DFT results

Formula; Space group; Case; Theory; Calculated Eg [eV]
orthorhombic CdZnTe2; Pmm2; -; evGW@r²SCAN; 1.97
monoclinic Pb2Zn2STe3; Pm; -; r2SCAN; 0.85
rhombohedral ZrTe2; R-3m; +0.5% equibiaxial strain in (0001); HSE06+D3(BJ); 0.00
TiRuCN; Pmm2; -; r²SCAN+SOC; 0.00
orthorhombic PtSi2; Cmce; -; r2SCAN; 0.00
orthorhombic LiCd2InTe2Se2; Fmm2; -; AM05; 1.06
orthorhombic Mg3ZnO4; Pmmm; at a pressure of 12 GPa; DD-r²SCANH; 6.96
Fr2AsOCl4F; I4mm; -2.4% uniaxial strain along [001], other dimensions held; HSE06; 3.54